## Ba2In2O5 (barium indate) in Pmm2
r2SCAN meta-GGA results
m_e* (DOS): 0.28 m_0
conduction band effective density of states N_c at 300 K: 3.7e+18 cm⁻³
gap to the next-higher conduction band: 2.70 eV
effective mass of a hole (m*_h): 0.69 m_0
hole density-of-states effective mass: 1.7 m_0
effective density of states in the valence band at 300 K: 5.6e+19 cm⁻³

## C24H30N8O6S2 in P-1
r²SCAN+rVV10 results
m_e* (DOS): 7.0 m_0
conduction band effective density of states N_c at 300 K: 4.7e+20 cm⁻³
gap to the next-higher conduction band: 1.23 eV
effective mass of a hole (m*_h): 21 m_0
hole density-of-states effective mass: 10 m_0
effective density of states in the valence band at 300 K: 8.1e+20 cm⁻³

## AgCaSeI in R-3m
r²SCAN+rVV10 results
m_e* (DOS): 0.36 m_0
conduction band effective density of states N_c at 300 K: 5.5e+18 cm⁻³
gap to the next-higher conduction band: 0.94 eV
effective mass of a hole (m*_h): 1.1 m_0
hole density-of-states effective mass: 2.8 m_0
effective density of states in the valence band at 300 K: 1.2e+20 cm⁻³

## C16H10HgN4O2 in P-1
r²SCAN+rVV10 results
m_e* (DOS): 1.1 m_0
conduction band effective density of states N_c at 300 K: 2.9e+19 cm⁻³
gap to the next-higher conduction band: 0.33 eV
effective mass of a hole (m*_h): 1.8 m_0
hole density-of-states effective mass: 3.3 m_0
effective density of states in the valence band at 300 K: 1.5e+20 cm⁻³

## AgScP2S6 in P-31c
r²SCAN+rVV10 results
m_e* (DOS): 8.4 m_0
conduction band effective density of states N_c at 300 K: 6.1e+20 cm⁻³
gap to the next-higher conduction band: 0.00 eV
effective mass of a hole (m*_h): 3.4 m_0
hole density-of-states effective mass: 8.8 m_0
effective density of states in the valence band at 300 K: 6.6e+20 cm⁻³

## CdHgPbF6 in P-31c
r2SCAN meta-GGA results
m_e* (DOS): 0.78 m_0
conduction band effective density of states N_c at 300 K: 1.7e+19 cm⁻³
gap to the next-higher conduction band: 0.44 eV
effective mass of a hole (m*_h): 1.4 m_0
hole density-of-states effective mass: 2.2 m_0
effective density of states in the valence band at 300 K: 8e+19 cm⁻³

## FrNaAg2Po2 in P-3m1
r²SCAN+rVV10 results
m_e* (DOS): 0.040 m_0
conduction band effective density of states N_c at 300 K: 2e+17 cm⁻³
gap to the next-higher conduction band: 0.57 eV
effective mass of a hole (m*_h): 0.45 m_0
hole density-of-states effective mass: 0.93 m_0
effective density of states in the valence band at 300 K: 2.3e+19 cm⁻³

## HgCu2GeTeS3 in Cm
r2SCAN meta-GGA results
m_e* (DOS): 0.082 m_0
conduction band effective density of states N_c at 300 K: 5.9e+17 cm⁻³
gap to the next-higher conduction band: 1.88 eV
effective mass of a hole (m*_h): 0.84 m_0
hole density-of-states effective mass: 1.7 m_0
effective density of states in the valence band at 300 K: 5.7e+19 cm⁻³

## TaSn2Tl3S6 in C2/m
r²SCAN+rVV10 results
m_e* (DOS): 3.1 m_0
conduction band effective density of states N_c at 300 K: 1.4e+20 cm⁻³
gap to the next-higher conduction band: 0.08 eV
effective mass of a hole (m*_h): 0.21 m_0
hole density-of-states effective mass: 0.46 m_0
effective density of states in the valence band at 300 K: 7.9e+18 cm⁻³

## CaNaRbCl4 in Imma
r²SCAN+rVV10 results
m_e* (DOS): 0.50 m_0
conduction band effective density of states N_c at 300 K: 8.8e+18 cm⁻³
gap to the next-higher conduction band: 0.81 eV
effective mass of a hole (m*_h): 4.5 m_0
hole density-of-states effective mass: 4.8 m_0
effective density of states in the valence band at 300 K: 2.7e+20 cm⁻³

## Sn3BaO4 in P-62c
r2SCAN meta-GGA results
m_e* (DOS): 0.63 m_0
conduction band effective density of states N_c at 300 K: 1.3e+19 cm⁻³
gap to the next-higher conduction band: 0.09 eV
effective mass of a hole (m*_h): 1.1 m_0
hole density-of-states effective mass: 1.8 m_0
effective density of states in the valence band at 300 K: 6.1e+19 cm⁻³

## C9H4OF4 in P1
r²SCAN+rVV10 results
m_e* (DOS): 4.2 m_0
conduction band effective density of states N_c at 300 K: 2.1e+20 cm⁻³
gap to the next-higher conduction band: 0.66 eV
effective mass of a hole (m*_h): 4.3 m_0
hole density-of-states effective mass: 7.2 m_0
effective density of states in the valence band at 300 K: 4.9e+20 cm⁻³

## MgBaO2 in P4/nmm
r2SCAN meta-GGA results
m_e* (DOS): 0.56 m_0
conduction band effective density of states N_c at 300 K: 1.1e+19 cm⁻³
gap to the next-higher conduction band: 1.65 eV
effective mass of a hole (m*_h): 1.5 m_0
hole density-of-states effective mass: 14 m_0
effective density of states in the valence band at 300 K: 1.2e+21 cm⁻³

## Ba3CdTi2O8 in P-3m1
r2SCAN meta-GGA results
m_e* (DOS): 0.68 m_0
conduction band effective density of states N_c at 300 K: 1.4e+19 cm⁻³
gap to the next-higher conduction band: 0.69 eV
effective mass of a hole (m*_h): 4.6 m_0
hole density-of-states effective mass: 10 m_0
effective density of states in the valence band at 300 K: 8.4e+20 cm⁻³

## Fe2RbCl6 in C2
r²SCAN+U+rVV10 results
m_e* (DOS): 9.9 m_0
conduction band effective density of states N_c at 300 K: 7.8e+20 cm⁻³
separation between the lowest conduction band and the next one of the same spin: 0.00 eV
effective mass of a hole (m*_h): 18 m_0
hole density-of-states effective mass: 11 m_0
effective density of states in the valence band at 300 K: 9.3e+20 cm⁻³

## SrTe3S6 in Cmc21
r²SCAN+rVV10 results
m_e* (DOS): 1.0 m_0
conduction band effective density of states N_c at 300 K: 2.6e+19 cm⁻³
gap to the next-higher conduction band: 0.15 eV
effective mass of a hole (m*_h): 0.72 m_0
hole density-of-states effective mass: 1.2 m_0
effective density of states in the valence band at 300 K: 3.3e+19 cm⁻³

## Ge3As2Te6 in R-3m
r²SCAN+rVV10 results
m_e* (DOS): 0.75 m_0
conduction band effective density of states N_c at 300 K: 1.6e+19 cm⁻³
gap to the next-higher conduction band: 0.00 eV
effective mass of a hole (m*_h): 0.20 m_0
hole density-of-states effective mass: 0.28 m_0
effective density of states in the valence band at 300 K: 3.7e+18 cm⁻³

## EuRbCs2Cl6 in R-3m
r²SCAN+rVV10 results
m_e* (DOS): 5.7 m_0
conduction band effective density of states N_c at 300 K: 3.4e+20 cm⁻³
separation between the lowest conduction band and the next one of the same spin: 4.68 eV
energy offset to the CBM of the other spin channel: 3.97 eV
effective mass of a hole (m*_h): 4.5 m_0
hole density-of-states effective mass: 4.4 m_0

## TlAgRuF6 in C2
r2SCAN meta-GGA results
m_e* (DOS): 27 m_0
conduction band effective density of states N_c at 300 K: 3.6e+21 cm⁻³
separation between the lowest conduction band and the next one of the same spin: 0.00 eV
effective mass of a hole (m*_h): 12 m_0
hole density-of-states effective mass: 12 m_0
effective density of states in the valence band at 300 K: 1e+21 cm⁻³

## Na2HoWO8P in Ibca
r2SCAN meta-GGA results
m_e* (DOS): 4.9 m_0
conduction band effective density of states N_c at 300 K: 2.7e+20 cm⁻³
gap to the next-higher conduction band: 0.00 eV
effective mass of a hole (m*_h): 12 m_0
hole density-of-states effective mass: 15 m_0
effective density of states in the valence band at 300 K: 1.4e+21 cm⁻³

## MoLaSr2O6 in C2/m
r²SCAN+U results
m_e* (DOS): 2.3 m_0
conduction band effective density of states N_c at 300 K: 8.9e+19 cm⁻³
separation between the lowest conduction band and the next one of the same spin: 0.15 eV
effective mass of a hole (m*_h): 7.2 m_0
hole density-of-states effective mass: 9.3 m_0
effective density of states in the valence band at 300 K: 7.1e+20 cm⁻³

## Cs2ZrI4Cl2 in C2/m
r²SCAN+rVV10 results
m_e* (DOS): 5.6 m_0
conduction band effective density of states N_c at 300 K: 3.3e+20 cm⁻³
gap to the next-higher conduction band: 0.27 eV
effective mass of a hole (m*_h): 1.7 m_0
hole density-of-states effective mass: 4.6 m_0
effective density of states in the valence band at 300 K: 2.5e+20 cm⁻³

## Ga2Ba3Te6 in C2/c
r²SCAN+rVV10 results
m_e* (DOS): 1.1 m_0
conduction band effective density of states N_c at 300 K: 2.8e+19 cm⁻³
gap to the next-higher conduction band: 0.22 eV
effective mass of a hole (m*_h): 0.73 m_0
hole density-of-states effective mass: 0.77 m_0
effective density of states in the valence band at 300 K: 1.7e+19 cm⁻³

## BiK3Te3 in P213
r²SCAN+rVV10 results
m_e* (DOS): 7.7 m_0
conduction band effective density of states N_c at 300 K: 5.4e+20 cm⁻³
gap to the next-higher conduction band: 0.00 eV
effective mass of a hole (m*_h): 4.5 m_0
hole density-of-states effective mass: 7.8 m_0
effective density of states in the valence band at 300 K: 5.5e+20 cm⁻³

## Ag2ZnC2O6 in C2/m
r2SCAN meta-GGA results
m_e* (DOS): 0.55 m_0
conduction band effective density of states N_c at 300 K: 1e+19 cm⁻³
gap to the next-higher conduction band: 1.68 eV
effective mass of a hole (m*_h): 2.3 m_0
hole density-of-states effective mass: 3.8 m_0
effective density of states in the valence band at 300 K: 1.8e+20 cm⁻³

## Ti6Ba2O11N2 in Cm
r2SCAN meta-GGA results
m_e* (DOS): 7.8 m_0
conduction band effective density of states N_c at 300 K: 5.5e+20 cm⁻³
gap to the next-higher conduction band: 0.06 eV
effective mass of a hole (m*_h): 5.7 m_0
hole density-of-states effective mass: 4.9 m_0
effective density of states in the valence band at 300 K: 2.7e+20 cm⁻³

## Be2La2SiO7 in P-421m
r2SCAN meta-GGA results
m_e* (DOS): 11 m_0
conduction band effective density of states N_c at 300 K: 9.5e+20 cm⁻³
gap to the next-higher conduction band: 0.00 eV
effective mass of a hole (m*_h): 2.8 m_0
hole density-of-states effective mass: 2.6 m_0
effective density of states in the valence band at 300 K: 1e+20 cm⁻³

## CaPdNpO6 in P-31c
r2SCAN meta-GGA results
m_e* (DOS): 13 m_0
conduction band effective density of states N_c at 300 K: 1.2e+21 cm⁻³
separation between the lowest conduction band and the next one of the same spin: 0.00 eV
energy offset to the CBM of the other spin channel: 0.02 eV
hole density-of-states effective mass: 32 m_0
effective density of states in the valence band at 300 K: 4.5e+21 cm⁻³

## Na4Sc3VO8 in R-3m
r²SCAN+U results
m_e* (DOS): 4.5 m_0
conduction band effective density of states N_c at 300 K: 2.4e+20 cm⁻³
separation between the lowest conduction band and the next one of the same spin: 0.92 eV
effective mass of a hole (m*_h): 7.4 m_0
hole density-of-states effective mass: 14 m_0
effective density of states in the valence band at 300 K: 1.3e+21 cm⁻³

## Ga2FeGeO6 in C2/c
r²SCAN+U results
m_e* (DOS): 0.29 m_0
conduction band effective density of states N_c at 300 K: 4e+18 cm⁻³
separation between the lowest conduction band and the next one of the same spin: 2.05 eV
effective mass of a hole (m*_h): 14 m_0
hole density-of-states effective mass: 11 m_0
effective density of states in the valence band at 300 K: 9.1e+20 cm⁻³

## UTlCsCl6 in P-31c
r²SCAN+U results
m_e* (DOS): 10 m_0
conduction band effective density of states N_c at 300 K: 8.5e+20 cm⁻³
separation between the lowest conduction band and the next one of the same spin: 0.00 eV
energy offset to the CBM of the other spin channel: 0.92 eV
effective mass of a hole (m*_h): 27 m_0
hole density-of-states effective mass: 7.8 m_0

## SrIn2CrBr6 in P-1
r²SCAN+U+rVV10 results
m_e* (DOS): 3.7 m_0
conduction band effective density of states N_c at 300 K: 1.8e+20 cm⁻³
separation between the lowest conduction band and the next one of the same spin: 1.05 eV
energy offset to the CBM of the other spin channel: 1.02 eV
effective mass of a hole (m*_h): 2.2 m_0
hole density-of-states effective mass: 2.8 m_0